Simulation summary

compound  functional  remark  result
(-102) twinning interface in monoclinic ZrO2  r2SCAN  -  shortest O-O distance 2.54 Å; shortest O-Zr distance 2.02 Å; shortest Zr-Zr distance 3.19 Å
(221)[1-10] STGB in rutile SnO2  r2SCAN  -  shortest O-O distance 2.49 Å; shortest O-Sn distance 2.00 Å; shortest Sn-Sn distance 3.02 Å
the (301)[010] symmetric tilt grain boundary in rutile TiO2  r2SCAN  may depend on the cell's size  shortest O-O distance 2.53 Å; shortest O-Ti distance 1.86 Å; shortest Ti-Ti distance 2.92 Å